Computed values

PBEsol gives the (10-10) surface of Sc2RuAl3 (P63/mmc) (13.7 Å film) a density of states within about 0.2 eV of the Fermi level of 0.780 states/eV per atom. r2SCAN+SOC gives Ti2RhC(11-20) surface (R-3m) (4.4 Å thin film) a density of states within about 0.2 eV of the Fermi level of 0.971 states/eV per atom. HISS gives the (11-20) surface of V4InC2As (P-6m2) (6.0 Å film) a density of states within about 0.2 eV of the Fermi level of 0.434 states/eV per atom. PBEsol predicts that a slab model of the (100) surface of CaIr2GaSi (ca. 8 Å thick, in the ordered crystal's own setting, outermost Ca sites occupied by La) (remark: doubtful) has a density of states within about 0.2 eV of the Fermi level of 0.416 states/eV per atom. LDA predicts that Zr2MoCu (P4/mmm) has a density of states within about 0.2 eV of the Fermi level of 0.911 states/eV per atom and a mean Fermi velocity of 3.582 10⁵ m/s. HSE06 predicts that the (11-20) surface of CaPdCuZn (R3m) (6.4 Å film) (remark: doubtful) has a density of states within about 0.2 eV of the Fermi level of 0.324 states/eV per atom. WC predicts that NiAu4(110) surface (I4/m) (13.4 Å thin film) has a density of states within about 0.2 eV of the Fermi level of 0.551 states/eV per atom. PBEsol predicts that Mg3YZn3(0001) surface (P6_3/m) (9.1 Å thin film) (remark: doubtful) has a density of states within about 0.2 eV of the Fermi level of 0.719 states/eV per atom. r2SCAN predicts that ZrAuZn2(110) surface (Fm-3m) (9.0 Å thin film) (remark: doubtful) has a density of states within about 0.2 eV of the Fermi level of 0.456 states/eV per atom. HSE12 predicts that Ca2LaCu4Ga2(110) surface (C2/m) (7.8 Å thin film) has a density of states within about 0.2 eV of the Fermi level of 0.410 states/eV per atom. PBEsol gives Pt7SnSb2(100) surface (I4/mmm) (7.9 Å thin film) a density of states within about 0.2 eV of the Fermi level of 0.541 states/eV per atom. PBEsol gives BaCaAu2(110) surface (Fm-3m) (10.7 Å thin film) (remark: doubtful) a density of states within about 0.2 eV of the Fermi level of 0.669 states/eV per atom. LDA predicts that VRuNiGa(100) surface (I-4m2) (3.8 Å thin film) has a density of states within about 0.2 eV of the Fermi level of 0.774 states/eV per atom. HSE06 gives AuAg4(101) surface (I4/mmm) (8.5 Å thin film) a density of states within about 0.2 eV of the Fermi level of 0.284 states/eV per atom. r2SCAN+SOC gives the (0001) surface of Mg4Pt3 (R-3m) (7.1 Å film) (remark: doubtful) a density of states within about 0.2 eV of the Fermi level of 0.399 states/eV per atom. r2SCAN+SOC predicts that Au4Si(100) surface (C222_1) (11.7 Å thin film) has a density of states within about 0.2 eV of the Fermi level of 0.210 states/eV per atom. r2SCAN predicts that ScCoBN(100) surface (P4/nmm) (6.6 Å thin film) has a density of states within about 0.2 eV of the Fermi level of 0.372 states/eV per atom. TASK gives YScRuAg(110) surface (P4mm) (11.7 Å thin film) a density of states within about 0.2 eV of the Fermi level of 0.589 states/eV per atom. SCAN+rVV10 gives PdBiAs(001) surface (P2_13) (6.3 Å thin film) (remark: doubtful) a density of states within about 0.2 eV of the Fermi level of 0.423 states/eV per atom. LDA gives TiV5(100) surface (Cmmm) (8.6 Å thin film) a density of states within about 0.2 eV of the Fermi level of 1.664 states/eV per atom. HSE06 predicts that a slab model of the (0001) surface of Pd3Cu (approximately 9 Å thick, with Zn on the outermost Cu sites) (remark: doubtful) has a density of states within about 0.2 eV of the Fermi level of 0.612 states/eV per atom. N12 gives La2Rh2Au(100) surface (P4/mbm) (7.4 Å thin film) a density of states within about 0.2 eV of the Fermi level of 0.656 states/eV per atom. r2SCAN predicts that CaLa4N4 (I4/m) has a density of states within about 0.2 eV of the Fermi level of 0.520 states/eV per atom. PBEsol predicts that Co2PdSi2(100) surface (P4/mbm) (6.6 Å thin film) has a density of states within about 0.2 eV of the Fermi level of 0.686 states/eV per atom, a spin polarisation near the Fermi level of -6.79 % and a largest spin moment on one atom of 0.555 μB.